Simulation summary

Within r2SCAN meta-GGA, V$_{3}$Pd$_{2}$Pt (P4/mmm) (+2.4% uniaxial strain along [110], other dimensions held) is found to have an average DOS within approximately ±0.2 eV of the Fermi level of 0.842 states/eV per atom, an elastic strain energy of 7.829 meV/atom and a tension-positive uniaxial stress of 7.249 GPa. WCo$_{2}$ (C2/m) was studied in HISS, where its average DOS within approximately ±0.2 eV of the Fermi level equals 0.516 states/eV per atom. TaRhCoZn (I$\bar{4}$m2) was studied in BEEF-vdW, where its average DOS within approximately ±0.2 eV of the Fermi level equals 0.389 states/eV per atom and its average Fermi velocity equals 4.930 10⁵ m/s. Within DFT-LDA, PbSn$_{2}$HgS$_{4}$ (P2/m) is found to have an average DOS within approximately ±0.2 eV of the Fermi level of 0.211 states/eV per atom.